Compound  Symmetry  Theory  Cell volume per atom [Å^3/atom]
tetragonal Mg4Si (magnesium silicide)  I4/m, #87  r2SCAN meta-GGA  20.1